C5H4F2OS2 (No. 15) was studied in rVV10 (remark: doubtful), where its conduction-band effective mass equals 2.08 m_0.
Within B3LYP, As7PS12 (No. 6) is found to have a calculated energy band gap of 2.25 eV.